Computed values

1. trigonal Zn<sub>7</sub>CdS<sub>8</sub> (space group No. 156): PBE lowest optical-branch frequency at the BZ center (negative for an imaginary mode) 29.28 cm⁻¹
2. tetragonal GeSn<sub>2</sub>N<sub>4</sub> (space group No. 122), P = 4 GPa: PET-OMat-S (machine-learned potential) lowest optical-branch frequency at the BZ center (negative for an imaginary mode) 81.85 cm⁻¹
3. orthorhombic silicon diselenide: PBEsol+D3 (remark: doubtful: it relaxed to a cell whose proportions differ from the given one's by over 8%) lowest optical-branch frequency at the BZ center (negative for an imaginary mode) 64.50 cm⁻¹
4. NiSi2 (space group Fm-3m), -1% uniaxial strain along [111]: LDA lowest optical-branch frequency at the BZ center (negative for an imaginary mode) 314.3 cm⁻¹
5. cubic NaTe<sub>2</sub>O<sub>6</sub> (space group No. 227): MACE-MPA-0 (machine-learned potential) lowest optical-branch frequency at the BZ center (negative for an imaginary mode) -48.10 cm⁻¹
6. trigonal GaAlCu<sub>2</sub>O<sub>4</sub> (space group No. 164): SevenNet-l3i5+D3(BJ) (machine-learned potential) lowest optical-branch frequency at the BZ center (negative for an imaginary mode) 57.97 cm⁻¹
7. D022 Ga<sub>3</sub>Nb, P = 10 GPa: PBEsol lowest optical-branch frequency at the BZ center (negative for an imaginary mode) 102.8 cm⁻¹
8. monoclinic HfNb<sub>2</sub>N<sub>3</sub> (space group No. 12): PET-MAD-S 1.6 (machine-learned potential) lowest optical-branch frequency at the BZ center (negative for an imaginary mode) -130.6 cm⁻¹
9. GaAl2PAs2 (space group P3m1), -1.5% uniaxial strain along [0001]: PBE lowest optical-branch frequency at the BZ center (negative for an imaginary mode) 61.53 cm⁻¹
10. Heusler InCu<sub>2</sub>Lu: r2SCAN lowest optical-branch frequency at the BZ center (negative for an imaginary mode) 108.1 cm⁻¹
11. rhombohedral CrGeO<sub>3</sub> (space group No. 148): MACE-MPA-0 (machine-learned potential) (remark: doubtful: it relaxed to a cell whose proportions differ from the given one's by over 8%) lowest optical-branch frequency at the BZ center (negative for an imaginary mode) -102.8 cm⁻¹
12. cubic perovskite strontium titanate: PET-OMat-S (machine-learned potential) lowest optical-branch frequency at the BZ center (negative for an imaginary mode) -131.0 cm⁻¹
13. 3R-copper indium oxide, uniaxial strain ∥ [0001]: -1%: PET-OMat-S+D3(BJ) (machine-learned potential) lowest optical-branch frequency at the BZ center (negative for an imaginary mode) 127.1 cm⁻¹
14. wurtzite MgSe (space group P63mc): PBEsol lowest optical-branch frequency at the BZ center (negative for an imaginary mode) 53.79 cm⁻¹, average high-frequency dielectric constant 4.725, long-wavelength index of refraction (isotropic average) 2.174, Δn (n<sub>e</sub> − n<sub>o</sub>) 0.030 [measured: MgSe (rock salt, Fm-3m): refractive index 2.44 (at 589 nm); MgSe (rock-salt, Fm-3m): electronic permittivity 5.95]
15. SnSi2Ge3 (space group Imm2), +1% uniaxial strain along [001]: SevenNet-0 (machine-learned potential) lowest optical-branch frequency at the BZ center (negative for an imaginary mode) 67.33 cm⁻¹
16. monoclinic yttrium disilicate (Y<sub>2</sub>Si<sub>2</sub>O<sub>7</sub>) (space group No. 11): PBEsol lowest optical-branch frequency at the BZ center (negative for an imaginary mode) 105.8 cm⁻¹, average high-frequency dielectric constant 3.343, long-wavelength index of refraction (isotropic average) 1.828 [measured: Y2Si2O7 (phase not stated): refractive index 1.731 (at 589 nm, least principal value)]